{"formula": "single V atom on free-standing ML 1T-SnS₂ with a top-bottom S vacancy pair at the shortest possible separation", "xc": "RPBE on r²SCAN+rVV10 geometries", "remark": "not checked against measurements; may not be converged; assumes that the spin changes freely; a lower state that displaces an atom of the sheet isn't counted", "barrier to pass through the sheet from its deepest site [eV]": 1.26}
{"formula": "one Mg atom on free-standing monolayer 1H-WSe2 with two neighbouring empty Se columns", "xc": "RPBE on r²SCAN+rVV10 geometries", "remark": "not checked against measurements; leaving the opening costs more", "barrier to pass through the sheet from its deepest site [eV]": 1.73}
{"formula": "Pd adatom on a free-standing GaS monolayer containing a single top-layer S vacancy", "xc": "r²SCAN+rVV10", "remark": "not checked against measurements", "barrier to pass through the sheet from its deepest site [eV]": 3.12}